| compound | system | functional | remark | result |
|---|---|---|---|---|
| amorphous ternary oxide containing indium and zinc in a mole ratio of 1 to 3 | O atom (bonded to 3 In at 2.06 to 2.12 Å), defect-free, quenched sample 7 | r2SCAN with semicore states | such values missed their lab check; a learned potential made the glass | ¹⁷O quadrupolar coupling constant C_Q 4.56 MHz |
| amorphous In-Ga-Zn oxide (In:Ga:Zn = 2:1:3) | O atom (bonded to 2 In and 2 Zn at 1.96 to 2.31 Å), defect-free, quenched sample 7 | LAK on r2SCAN geometries | such values missed their lab check; a learned potential made the glass | ¹⁷O quadrupolar coupling constant C_Q 1.43 MHz |
| amorphous In-Ga-Zn oxide (In:Ga:Zn = 1:1:2) | O atom (bonded to 4 Zn at 1.90 to 2.07 Å), defect-free, quenched sample 8 | r2SCAN with semicore states | such values missed their lab check; a learned potential made the glass | ¹⁷O quadrupolar coupling constant C_Q 2.38 MHz |
| amorphous In-Zn oxide (In:Zn = 1:5) | O atom (bonded to 4 Zn; 2.52 Å from the defect) at an O vacancy holding two H (charge +2; as one H on metal and a hydroxyl; the missing O was bonded to 4 Zn; nearest metals Zn at 1.7 Å, Zn at 2.0 Å, Zn at 2.2 Å, Zn at 2.6 Å and In at 3.1 Å) | r²SCAN | such values missed their lab check; a learned potential made the glass; includes a lasting rearrangement of the glass; the sign means little, as η is near 1 | ¹⁷O quadrupolar coupling constant C_Q 1.27 MHz; EFG asymmetry parameter η 0.90 |
| amorphous oxide with a metal composition of In:Ga:Zn = 1:1:4 | O atom (bonded to 3 In; 3.98 Å from the defect) at interstitial H (charge +1; as a hydroxyl; nearest metals Zn at 2.4 Å, Zn at 2.5 Å, Zn at 2.5 Å, Zn at 2.7 Å and In at 3.2 Å) | LAK on r2SCAN geometries | such values missed their lab check; a learned potential made the glass | ¹⁷O quadrupolar coupling constant C_Q 3.63 MHz |
| InGaZnO4 quenched into the amorphous state at 3 K ps⁻¹ | O atom (neighbours Ga at 1.80 Å (which has 4 O), Zn at 1.96 Å (4 O), Zn at 1.99 Å (5 O); 3.98 Å from the defect) at an O vacancy holding one H (charge -1; as H on metal; the missing O was bonded to 2 In and 2 Zn; nearest metals In at 1.7 Å, Zn at 1.9 Å, In at 2.1 Å, Zn at 2.4 Å and Ga at 3.4 Å) | LAK on r2SCAN geometries | such values missed their lab check; a learned potential made the glass; it may ionize in a larger cell; metals trap two of the electrons, and in HSE06 such forms are almost never as stable as charge +1 | ¹⁷O quadrupolar coupling constant C_Q -4.34 MHz; EFG asymmetry parameter η 0.83 |
| Ga2O3 in the amorphous phase | O atom (bonded to 3 Ga; 3.21 Å from the defect) at an O vacancy (charge +2; the missing O was bonded to 3 Ga; nearest metals Ga at 1.6 Å, Ga at 2.1 Å, Ga at 2.2 Å, Ga at 3.1 Å and Ga at 3.3 Å) | HSE06 on r2SCAN geometries | such values missed their lab check; a learned potential made the glass; includes a lasting rearrangement of the glass | ¹⁷O quadrupolar coupling constant C_Q 5.82 MHz |
| amorphous ternary oxide containing indium and gallium in a mole ratio of 1 to 2 | O atom (bonded to 1 In and 3 Ga at 1.87 to 2.31 Å), defect-free, quenched sample 3 | r2SCAN with semicore states | such values missed their lab check; a learned potential made the glass | ¹⁷O quadrupolar coupling constant C_Q -3.19 MHz |
| amorphous oxide with a metal composition of In:Ga:Zn = 3:2:1 | O atom (bonded to 3 In and 1 Zn; 3.00 Å from the defect) at an O vacancy holding one H (charge -1; as H on metal; the missing O was bonded to 2 In, 1 Ga and 1 Zn; nearest metals Ga at 1.6 Å, In at 2.1 Å, In at 2.2 Å, Zn at 2.9 Å and Zn at 3.0 Å) | r²SCAN | such values missed their lab check; a learned potential made the glass; it may ionize in a larger cell; metals trap two of the electrons, and in HSE06 such forms are almost never as stable as charge +1; the sign means little, as η is near 1 | ¹⁷O quadrupolar coupling constant C_Q 2.64 MHz; EFG asymmetry parameter η 0.90 |
| amorphous ternary oxide containing indium and gallium in a mole ratio of 2 to 1 | O atom (bonded to 4 In; 3.81 Å from the defect) at an O vacancy (charge 0; the missing O was bonded to 2 In and 1 Ga; nearest metals Ga at 1.6 Å, In at 2.0 Å, In at 2.6 Å, In at 3.1 Å and In at 3.4 Å) | HSE06 on r2SCAN geometries | such values missed their lab check; a learned potential made the glass | ¹⁷O quadrupolar coupling constant C_Q -2.98 MHz |
| amorphous In-Ga-Zn oxide (In:Ga:Zn = 2:1:2) | O atom (bonded to 1 In, 1 Ga and 2 Zn; 3.53 Å from the defect) at interstitial H (charge +1; as a hydroxyl; nearest metals Zn at 2.4 Å, Zn at 2.4 Å, In at 2.5 Å, In at 2.6 Å and Ga at 2.7 Å) | HSE06 on r2SCAN geometries | such values missed their lab check; a learned potential made the glass | ¹⁷O quadrupolar coupling constant C_Q -1.39 MHz |
| amorphous In-Ga-Zn oxide (In:Ga:Zn = 1:4:1) | O atom (bonded to 2 In, 1 Ga and 1 Zn; 3.46 Å from the defect) at an O vacancy holding one H (charge +1; as H on metal; the missing O was bonded to 2 Ga and 1 Zn; nearest metals Ga at 1.9 Å, Ga at 1.9 Å, Zn at 2.3 Å, Zn at 3.6 Å and Zn at 3.7 Å) | HSE06 on r2SCAN geometries | such values missed their lab check; a learned potential made the glass | ¹⁷O quadrupolar coupling constant C_Q 3.22 MHz |
| amorphous oxide with a metal composition of In:Ga:Zn = 3:1:2 | O atom (bonded to 2 In and 1 Ga; 2.51 Å from the defect) at an O vacancy holding two H (charge 0; as two H on metals; the missing O was bonded to 4 In; nearest metals In at 2.1 Å, In at 2.2 Å, In at 2.5 Å, In at 2.5 Å and Ga at 3.6 Å) | HSE06 on r2SCAN geometries | such values missed their lab check; a learned potential made the glass | ¹⁷O quadrupolar coupling constant C_Q 5.33 MHz |
| amorphous In-Ga-Zn oxide (In:Ga:Zn = 1:3:6) | O atom (bonded to 1 Ga and 2 Zn; to 1 In, 1 Ga and 1 Zn without the defect; 3.77 Å from the defect) at an O vacancy (charge +2; the missing O was bonded to 2 Ga and 2 Zn; nearest metals Zn at 2.1 Å, Ga at 2.5 Å, Zn at 2.5 Å, Ga at 3.3 Å and Ga at 3.3 Å) | r²SCAN | such values missed their lab check; a learned potential made the glass; includes a lasting rearrangement of the glass | ¹⁷O quadrupolar coupling constant C_Q 4.54 MHz; EFG asymmetry parameter η 0.68 |
| amorphous ternary oxide containing indium and zinc in a mole ratio of 1 to 2 | O atom (bonded to 2 In and 2 Zn; to 1 In and 3 Zn without the defect; 2.56 Å from the defect) at interstitial H (charge +1; as a hydroxyl; nearest metals Zn at 2.3 Å, Zn at 2.4 Å, Zn at 2.5 Å, In at 2.6 Å and Zn at 2.7 Å) | LAK on r2SCAN geometries | such values missed their lab check; a learned potential made the glass; includes a lasting rearrangement of the glass; the sign means little, as η is near 1 | ¹⁷O quadrupolar coupling constant C_Q 0.97 MHz |
| amorphous In-Ga-Zn oxide (In:Ga:Zn = 2:3:1) | O atom (bonded to 3 In and 1 Ga at 2.13 to 2.16 Å), defect-free, quenched sample 6 | r2SCAN with semicore states | such values missed their lab check; a learned potential made the glass | ¹⁷O quadrupolar coupling constant C_Q 2.26 MHz |
| amorphous ternary oxide containing indium and zinc in a mole ratio of 1 to 1 | O atom (bonded to 2 In and 2 Zn; 3.19 Å from the defect) at an O vacancy with one H 2.2 Å away (charge -1; as H on metal; the missing O was bonded to 2 In and 1 Zn; the metals nearest to the vacant site are In at 1.6 Å, In at 1.8 Å, Zn at 2.3 Å, In at 3.2 Å and In at 3.3 Å) | HSE06 on r2SCAN geometries | such values missed their lab check; a learned potential made the glass; the structure isn't a minimum in HSE06; it may ionize in a larger cell; metals trap two of the electrons, and in HSE06 such forms are almost never as stable as charge +1; the sign means little, as η is near 1 | ¹⁷O quadrupolar coupling constant C_Q 2.06 MHz |
| amorphous Ga-Zn oxide (Ga:Zn = 1:5) | O atom (neighbours Zn at 1.77 Å (which has 2 O), Zn at 1.91 Å (4 O), Zn at 1.92 Å (4 O); 3.07 Å from the defect) at an O vacancy (charge +2; the missing O was bonded to 1 Ga and 2 Zn; nearest metals Ga at 1.8 Å, Zn at 2.1 Å, Zn at 2.5 Å, Zn at 3.2 Å and Zn at 3.6 Å) | HSE06 on r2SCAN geometries | such values missed their lab check; a learned potential made the glass; the sign means little, as η is near 1 | ¹⁷O quadrupolar coupling constant C_Q 3.78 MHz; EFG asymmetry parameter η 0.96 |
| amorphous ternary oxide containing indium and zinc in a mole ratio of 2 to 1 | O atom (bonded to 3 In and 1 Zn; 3.73 Å from the defect) at an O vacancy holding one H (charge +1; as H on metal; the missing O was bonded to 4 In; nearest metals In at 1.9 Å, In at 2.4 Å, In at 2.4 Å, In at 2.8 Å and Zn at 3.5 Å) | LAK on r2SCAN geometries | such values missed their lab check; a learned potential made the glass | ¹⁷O quadrupolar coupling constant C_Q -1.86 MHz |
| amorphous In2O3 | O atom (bonded to 4 In at 2.11 to 2.24 Å), defect-free, quenched sample 7 | r2SCAN with semicore states | such values missed their lab check; a learned potential made the glass | ¹⁷O quadrupolar coupling constant C_Q -1.37 MHz |
| amorphous ternary oxide containing gallium and zinc in a mole ratio of 5 to 1 | O atom (bonded to 3 Ga; 3.54 Å from the defect) at an O vacancy with one H 2.1 Å away (charge -1; as H on metal; the missing O was bonded to 3 Ga; the metals nearest to the vacant site are Ga at 1.5 Å, Ga at 1.6 Å, Ga at 2.1 Å, Ga at 3.2 Å and Zn at 3.3 Å) | LAK on r2SCAN geometries | such values missed their lab check; a learned potential made the glass; metals trap two of the electrons | ¹⁷O quadrupolar coupling constant C_Q 5.18 MHz |
| amorphous oxide with a metal composition of In:Ga:Zn = 10:1:1 | O atom (bonded to 3 In and 1 Ga; 3.10 Å from the defect) at an O vacancy (charge 0; the missing O was bonded to 2 Ga and 1 Zn; nearest metals Ga at 1.5 Å, Ga at 1.7 Å, Zn at 2.1 Å, Ga at 3.2 Å and In at 3.5 Å) | HSE06 on r2SCAN geometries | such values missed their lab check; a learned potential made the glass; it may ionize in a larger cell | ¹⁷O quadrupolar coupling constant C_Q -2.34 MHz |
| amorphous oxide with a metal composition of In:Ga:Zn = 3:1:1 | O atom (bonded to 3 In at 2.05 to 2.09 Å), defect-free, quenched sample 6 | r2SCAN with semicore states | such values missed their lab check; a learned potential made the glass | ¹⁷O quadrupolar coupling constant C_Q 3.76 MHz |
| amorphous oxide with a metal composition of In:Ga:Zn = 1:3:2 | O atom (bonded to 1 In, 1 Ga and 1 Zn; 3.98 Å from the defect) at interstitial H (charge -1; as H on metal; nearest metals Zn at 1.6 Å, Ga at 1.9 Å, Ga at 2.7 Å, Zn at 2.7 Å and Zn at 3.6 Å) | LAK on r2SCAN geometries | such values missed their lab check; a learned potential made the glass; usually not the lowest form at this charge | ¹⁷O quadrupolar coupling constant C_Q 4.57 MHz |
| amorphous ternary oxide containing indium and gallium in a mole ratio of 1 to 5 | O atom (neighbours Ga at 1.81 Å (which has 4 O), Ga at 2.03 Å (6 O), Ga at 2.05 Å (5 O), Ga at 2.19 Å (5 O); 2.34 Å from the defect) at an O vacancy (charge +2; the missing O was bonded to 3 Ga; nearest metals Ga at 2.1 Å, Ga at 2.5 Å, Ga at 2.8 Å, Ga at 3.1 Å and Ga at 3.2 Å) | r²SCAN | such values missed their lab check; a learned potential made the glass; the sign means little, as η is near 1 | ¹⁷O quadrupolar coupling constant C_Q -2.36 MHz; EFG asymmetry parameter η 0.98 |
| amorphous ternary oxide containing indium and zinc in a mole ratio of 5 to 1 | O atom (bonded to 3 In; 2.96 Å from the defect) at an O vacancy (charge 0; the missing O was bonded to 3 In; nearest metals In at 1.6 Å, In at 1.9 Å, In at 2.1 Å, In at 3.6 Å and In at 3.6 Å) | r²SCAN | such values missed their lab check; a learned potential made the glass | ¹⁷O quadrupolar coupling constant C_Q 5.60 MHz; EFG asymmetry parameter η 0.42 |
| amorphous ternary oxide containing indium and gallium in a mole ratio of 3 to 1 | O atom (bonded to 4 In; 2.80 Å from the defect) at an O vacancy (charge +2; the missing O was bonded to 3 In and 1 Ga; nearest metals In at 2.0 Å, In at 2.0 Å, Ga at 2.2 Å, In at 2.6 Å and Ga at 3.7 Å) | LAK on r2SCAN geometries | such values missed their lab check; a learned potential made the glass | ¹⁷O quadrupolar coupling constant C_Q 6.04 MHz |
| amorphous oxide with a metal composition of In:Ga:Zn = 5:1:6 | O atom (bonded to 1 In, 1 Ga and 2 Zn; 2.98 Å from the defect) at an O vacancy (charge 0; the missing O was bonded to 4 Zn; nearest metals Zn at 1.6 Å, Zn at 1.6 Å, Zn at 1.7 Å, Zn at 2.1 Å and Ga at 3.5 Å) | r²SCAN | such values missed their lab check; a learned potential made the glass | ¹⁷O quadrupolar coupling constant C_Q 2.14 MHz; EFG asymmetry parameter η 0.66 |
| amorphous oxide with a metal composition of In:Ga:Zn = 1:2:1 | O atom (bonded to 1 In, 2 Ga and 1 Zn; 3.56 Å from the defect) at interstitial H (charge +1; as a hydroxyl; nearest metals Ga at 2.4 Å, Ga at 2.5 Å, In at 2.6 Å, Ga at 2.7 Å and In at 3.0 Å) | HSE06 on r2SCAN geometries | such values missed their lab check; a learned potential made the glass | ¹⁷O quadrupolar coupling constant C_Q 1.72 MHz |
| amorphous ternary oxide containing gallium and zinc in a mole ratio of 1 to 1 | O atom (bonded to 1 Ga and 2 Zn; 3.44 Å from the defect) at interstitial H (charge -1; as H on metal; nearest metals Zn at 1.6 Å, Zn at 1.6 Å, Ga at 2.7 Å, Ga at 3.0 Å and Ga at 3.4 Å) | r²SCAN | such values missed their lab check; a learned potential made the glass; usually not the lowest form at this charge; includes a lasting rearrangement of the glass | ¹⁷O quadrupolar coupling constant C_Q 5.27 MHz; EFG asymmetry parameter η 0.52 |
| amorphous In-Ga-Zn oxide (In:Ga:Zn = 4:1:1) | O atom (bonded to 4 In; 3.10 Å from the defect) at an O vacancy holding one H (charge -1; as H on metal; the missing O was bonded to 3 In; nearest metals In at 2.0 Å, In at 2.1 Å, In at 2.3 Å, In at 3.1 Å and In at 3.3 Å) | HSE06 on r2SCAN geometries | such values missed their lab check; a learned potential made the glass; metals trap two of the electrons, and in HSE06 such forms are almost never as stable as charge +1; includes a lasting rearrangement of the glass | ¹⁷O quadrupolar coupling constant C_Q 1.63 MHz |
| amorphous ternary oxide containing gallium and zinc in a mole ratio of 2 to 1 | O atom (bonded to 3 Ga; 3.84 Å from the defect) at an O vacancy (charge 0; the missing O was bonded to 2 Ga and 1 Zn; nearest metals Ga at 1.4 Å, Ga at 1.7 Å, Zn at 2.1 Å, Ga at 3.5 Å and Ga at 3.8 Å) | LAK on r2SCAN geometries | such values missed their lab check; a learned potential made the glass | ¹⁷O quadrupolar coupling constant C_Q 5.68 MHz |